Simulation summary

SCAN+rVV10 gives MgAgCu (space group #129) (remark: doubtful: it includes the strain energy of another functional's geometry) a ΔHf of -0.12 eV/atom.

HSE predicts that TaW2Ru2 (space group I4/mmm) (remark: doubtful: it includes the strain energy of another functional's geometry) has a ΔHf of 0.10 eV/atom.

LDA predicts that Sc2YN3 (space group #71) has a ΔHf of -2.21 eV/atom.

LDA predicts that MgHg2S3 (space group #71) has a ΔHf of -0.58 eV/atom.

GGA-PBEsol gives CdZn4Te5 (space group R3m) a ΔHf of -0.38 eV/atom.

AM05 predicts that BaAg4La (space group #216) has a ΔHf of -0.11 eV/atom.

GGA-PBEsol predicts that AgAl3As2Te2 (space group #115) has a ΔHf of -0.33 eV/atom.

HSE gives CuGa2PSe2 (space group #119) a ΔHf of -0.59 eV/atom.

HSE gives Zr2Au2GaAl (space group P-6m2) (remark: doubtful: it includes the strain energy of another functional's geometry) a ΔHf of -0.65 eV/atom.

BLYP predicts that SrCaIn4O8 (space group #216) (remark: doubtful: it includes the strain energy of another functional's geometry) has a ΔHf of -2.03 eV/atom.

r²SCAN predicts that InGa3P3Bi (space group #160) has a ΔHf of -0.23 eV/atom.

MACE-MPA-0 (machine-learned potential) gives TiMoGe2Si2 (space group #5) a ΔHf of -0.36 eV/atom.

HSE predicts that scheelite-type lutetium vanadate (space group #88) has a ΔHf of -3.07 eV/atom.

GGA-PBEsol predicts that YAl3O6 (space group R-3) has a ΔHf of -3.06 eV/atom.

r2SCAN+SOC gives SnS2 (space group P21) a ΔHf of -0.35 eV/atom. As measured, SnS2 (P-3m1) has a formation enthalpy of -154 kJ/mol (298 K).

GGA-PBEsol gives InAl3As4 (space group I-42m) a ΔHf of -0.37 eV/atom.